[SevenNet-l3i5 (machine-learned potential)] Hf3TaCN3 (Pm-3m): formation energy from the elements = -1.4 eV/atom
[WC] 3R-GaCuO2 (remark: doubtful: it includes the strain energy of another functional's geometry): formation energy from the elements = -1.4 eV/atom
[r2SCAN+rVV10] RuHfSc4 (P4/mmm): formation energy from the elements = -0.2 eV/atom
[PBEsol] W3N2 (R-3m): formation energy from the elements = -0.1 eV/atom
[LAK] SbTe2 (C2/m) (remark: doubtful: it includes the strain energy of another functional's geometry): formation energy from the elements = 0.0 eV/atom
[r2SCAN+D3(BJ)-ATM] TiTaSb (P4/nmm): formation energy from the elements = -0.1 eV/atom
[r2SCAN] CrRbSe2 (I-4m2): formation energy from the elements = -0.9 eV/atom
[MACE-MPA-0 (machine-learned potential)] Mg3CaH4As4 (P2): formation energy from the elements = -0.4 eV/atom
[LDA] MoNiRu (P-6m2): formation energy from the elements = 0.1 eV/atom
[r2SCAN] ordered Cd0.4Zn0.6O (Imm2): formation energy from the elements = -1.4 eV/atom
[HSE06] In2AgAsS2 (I-4m2) (remark: doubtful: it includes the strain energy of another functional's geometry): formation energy from the elements = -0.5 eV/atom
[PET-OMAD-S (machine-learned potential)] Al7CuCa2 (P4mm): formation energy from the elements = -0.2 eV/atom
[rev-vdW-DF2] HfSrF6 (Fm-3m), initially in the Fm-3m phase: formation energy from the elements = -4.0 eV/atom
[MS-B86bl] ZrHfPbBaO6 (Cm): formation energy from the elements = -2.8 eV/atom
[PBEsol] ZnPdBaAs2 (I-4m2): formation energy from the elements = -0.7 eV/atom
[PBEsol] SnCSi6 (Cm): formation energy from the elements = 0.3 eV/atom